[ωB97X-D3(BJ)] homogeneous gas-phase protolytic reaction between SiClF₂CH₃ and HF producing SiClF₃ and CH₄: Si-C distance (reacting bond in the first reactant) = 1.83 Å, Si-C Mayer bond order (reacting bond in the first reactant) = 1.17, Hirshfeld charge on the Si in the first reactant = 0.51 e, H-F distance (reacting bond in the second reactant) = 0.93 Å, H-F Mayer bond order (reacting bond in the second reactant) = 0.97